compound; case; method; core-level Cu 2p3/2 binding energy (from the Fermi level, calibrated to one measured line) [eV]; core-level Cu 2p3/2 binding-energy shift (relative to the substrate's own line) [eV]
clean Cu(100); "surface Cu atom (bonded to 8 Cu, and to N of the adsorbate; 0.1 Å above the adsorbate-free surface's top heavy atom; one of 4 alike) beside intact adsorbed NO, surface coverage 0.99 nm⁻²"; PBEsol ΔSCF on r²SCAN+rVV10 geometries; 932.68; -0.13